DFT results

harmonic transition-state theory on RPBE//rev-vdW-DF2 gives the reaction Ir(hfac)(CO)2* + H* → Ir(CO)2* + Hhfac* on Ir(100) (Hhfac: hexafluoroacetylacetone (enol), hfac: hexafluoroacetylacetonate) (remark: the saddle is only one stage's, and another may be higher; the barrier may be too low, as DFT didn't follow the whole path; DFT didn't follow the whole path) a log₁₀(k_1/s⁻¹), forward step, per site with θ = 1 for each adsorbed reactant, T = 200 °C of 2.9, a log₁₀(k_1/s⁻¹), forward step, per site with θ = 1 for each adsorbed reactant, T = 300 °C of 4.8, a log₁₀(k_1/s⁻¹), forward step, per site with θ = 1 for each adsorbed reactant, T = 400 °C of 6.1 and a log₁₀(k_−1/s⁻¹), reverse step, per site with θ = 1 for each reacting adsorbate, T = 300 °C of 0.0.

harmonic transition-state theory on rev-vdW-DF2 predicts that the reaction CH3OH* → CH3O* + H* on Ru(10-15) precovered with 0.6 p-cymene per nm² (1.69 nm² cell, cymene: p-cymene) (remark: this method missed its lab check on clean surfaces' barriers; the search may have missed a lower arrangement of the layer) has a log10 of the forward rate coefficient in s⁻¹ at 200 °C of 9.5, a log10 of the forward rate coefficient in s⁻¹ at 300 °C of 10.2, a log10 of the forward rate coefficient in s⁻¹ at 400 °C of 10.7 and a log₁₀(k_−1/s⁻¹), reverse step, per site with θ = 1 for each reacting adsorbate, T = 300 °C of 0.4.